Calculated properties

According to LDA, a (100) slab of tetragonal SnSiO₄ [P4̄2₁m, no. 113] (8.9 Å thick layer) has an E_surf of 1.4 J/m^2.
According to optB88-vdW, the (010) surface of LiGaS2 [Pna21] (7.9 Å film) (remark: doubtful: it includes the strain energy of another functional's geometry) has an E_surf of 0.6 J/m^2.
At the PW91 level, a (110) slab of tetragonal tantalum monoarsenide (TaAs) [I4₁md, no. 109] (6.1 Å thick layer) (remark: doubtful: it includes the strain energy of another functional's geometry) shows an E_surf of 1.8 J/m^2.
At the PET-OMAD-S (machine-learned potential) level, a (001) slab of orthorhombic YGe₃ [Cmcm, no. 63] (3.9 Å thick layer) shows an E_surf of 1.0 J/m^2.
At the PBEsol level, a (0001) slab of hexagonal Co₃Si [P6₃/mmc, no. 194] (3.9 Å thick layer) shows an E_surf of 2.1 J/m^2.
At the r2SCAN level, the (100) surface of NiSi [Pmmn] (10.4 Å film) (remark: doubtful: it includes the strain energy of another functional's geometry) shows an E_surf of 1.6 J/m^2.
According to rSCAN, a (110) slab of cubic indium(III) nitride (14.3 Å thick layer) (remark: doubtful: it includes the strain energy of another functional's geometry) has an E_surf of 1.5 J/m^2.
At the PBE level, a (010) slab of orthorhombic W₃MoSi₈ [Immm, no. 71] (11.8 Å thick layer) shows an E_surf of 2.5 J/m^2.